When Zn6LaSc in No. 123 is calculated with TM, the electronic density of states near the Fermi level (within about 0.2 eV) is 0.360 states/eV per atom.
When LiBrF6 in R-3m is calculated with r2SCAN, the hole effective mass mh* harmonically averaged over directions is 1.344 m₀.
When In3GaAs2Sb2 in No. 25 is calculated with PET-OMat-S (machine-learned potential), the heat of formation is -0.16 eV per atom.
When Co2FeSi in No. 225 is calculated with vdW-DF, the V/N is 11.7 Å³/atom.
When Mo2Re2S3Te5 in No. 156 (at 2 GPa) is calculated with rVV10, the electronic density of states near the Fermi level (within about 0.4 eV) is 0.497 states/eV per atom, the spin polarization P close to the Fermi level is 2.42 % and the maximum local spin moment is 0.127 μ_B.
We ran r2SCAN on In4P2AsSb in No. 156 and found that its density is 5.195 g/cm^3, its ⟨dNN⟩ is 2.614 Å, its unit-cell parameter a is 4.315 Å, its unit-cell parameter c is 14.23 Å and its avg. NN distance at the In site (4 neighbors) is 2.654 Å.
When NiAgIr6 in P4/mmm is calculated with HSE06, the elastic stiffness coefficient c13 is 232.2 GPa, the elastic stiffness coefficient c33 is 421.7 GPa, the elastic stiffness coefficient c44 is 144.2 GPa, the maximum local spin moment is 1.214 μ_B, the isotropic Poisson ratio (VRH) is 0.318 and the aggregate compressional wave velocity VP is 4.887 km/s.
When YGe3 in No. 63 (+2% biaxial strain in the (100) plane) is calculated with optB88-vdW, the electronic density of states near the Fermi level (within about 0.2 eV) is 0.338 states/eV per atom.
We ran SCAN on TiAg in No. 123 and found that its electronic density of states near the Fermi level (within about 0.2 eV) is 1.277 states/eV per atom and its average Fermi velocity is 3.868 10⁵ m/s.
When Pb4AsSbBr2 in No. 10 is calculated with PET-OMat-S (machine-learned potential), the heat of formation is -0.42 eV per atom.
When Hg2Zn2SeTe3 in No. 115 is calculated with HSE06, the strong-absorption edge at α = 10 × 10⁴ cm⁻¹ is 2.124 eV, the power reflection coefficient at 589 nm is 27.77 %, the 589 nm refractive index is 3.154, the absorption index k at 589 nm is 0.460, the 193 nm refractive index is 1.854 and the absorption index k at 193 nm is 1.921.
When Cu2ZnO4 in No. 88 is calculated with LAK, the calculated direct band gap is 0.956 eV.
We ran MS0 on MgCu2SiS2Se2 in No. 5 and found that its me* is 0.21 m₀.
When W6Fe7 mu phase is calculated with TASK, the net magnetization is 1.25 Bohr magnetons per atom.
When Ta2TiNb3C6 in No. 156 is calculated with PET-MAD-S 1.6 (machine-learned potential), the compression modulus is 206 GPa.
When Rh2GaAs in No. 26 is calculated with TM, the electronic density of states near the Fermi level (within about 0.2 eV) is 0.480 states/eV per atom.